| Crystal | Space group | Case | Functional | Remark | Result |
|---|---|---|---|---|---|
| ZrCl4 adsorbed on bare β-Mo2N(001) | - | coverage 0.69 per nm², intact | vdW-DF2 | the same calculation in r2SCAN+rVV10 missed its lab check; the surface is metastable, as it has a lower form | adsorption energy (negative if bound) -2.80 eV |
| clean tungsten (110) surface | - | reaction ethanedithiol → C2H5S2* + H* (by S-H scission; ethanedithiol = 1,2-ethanedithiol), 1.13 nm² cell, gas at 10 Pa | transition-state theory on r2SCAN+rVV10 | this method missed its lab check on sticking probabilities; with estimated vibrations | log10 of the net rate per site in s⁻¹, ignoring competing reactions (150 °C) 4.4; log10 of the net rate per site in s⁻¹, ignoring competing reactions (250 °C) 4.4; log10 of the net rate per site in s⁻¹, ignoring competing reactions (350 °C) 4.3; log10 of the net rate per site in s⁻¹, ignoring competing reactions (450 °C) 4.3 |
| gaseous CoO(OH) | - | name: hydroxooxocobalt | r2SCAN-D4//ωB97X-D3(BJ) | not checked against measurements | vertical electron affinity 2.12 eV; adiabatic electron affinity 2.17 eV; anion vertical detachment energy 2.28 eV |
| antiparallel bilayer of MoSi2N4 in AbBcBbA AcCbCcA stacking | - | sites lettered from the bottom, anions in capitals | HSE06-D3(BJ) on r2SCAN+rVV10 geometries | not checked against measurements; sensitive to the layer spacing, which this method didn't relax | energy relative to AbBcBbA BaAcAaB stacking 111.73 meV per unit cell |
| amorphous HfO2 between Ti3AlC(001) electrodes | - | Al atom (bonded to 12 Ti at 2.84 to 3.14 Å; 4.1 Å into the electrode from the electrode's outer plane) in a stack | r2SCAN | one small model of the interface; the stack's own moments are left out | Bader charge of Al (ground state) -1.36 e |
| amorphous Si3N4 with 4.3 NH2 and 4.3 NH per nm² | - | etch step (*N)3SiF + H2O(g) → (*N)2SiF(OH) + *NH (H2O breaking the Si-N back bond), at the Si that starts bonded to F at 1.61, N at 1.74, N at 1.74 and N at 1.75 Å, whose 1.74 Å bond breaks, 1.16 nm² cell | rev-vdW-DF2//r2SCAN+rVV10 | r2SCAN+rVV10 missed its lab check on barriers; a lower path may exist; its edge-sharing tetrahedra may be unusually reactive; one patch of a glass that a learned potential made; one site of one small amorphous model; the surface is metastable, as it has a lower form | activation barrier (from the adsorbed state) 2.07 eV; transition-state energy (relative to the separated reactants) 1.50 eV; reverse barrier 2.13 eV |
| bixbyite indium sesquioxide | Ia$\bar{3}$ | germanium-nitrogen pair ($\mathrm{Ge_{In}}$–$\mathrm{N_{O}}$), charge +1, spin 1/2, on the In site with 6 O at a mean 2.18 Å, about C1 symmetry, nucleus: In with 5 O at 2.10 to 2.26 Å and 1 N at 2.50 Å, 2.5 Å from the atom with the most spin | PBEsol on HSE06 geometries | this charge is never the stable one; the isotropic part lacks core polarization | isotropic ¹¹⁵In hyperfine coupling a -142 MHz; axial ¹¹⁵In hyperfine coupling b (A∥ = a + 2b) 10.9 MHz |
| wurtzite ZnO with 25% Ca on the cation sublattice | - | stress-free, one quasi-random Zn36Ca12O48 cell, single domain | r2SCAN+rVV10 | this method missed its lab check | piezoelectric constant d33 35.6 pm/V; piezoelectric constant d31 -14.8 pm/V; piezoelectric constant d15 -13.0 pm/V; piezoelectric constant d33,f of a clamped film (along c) 13.42 pm/V |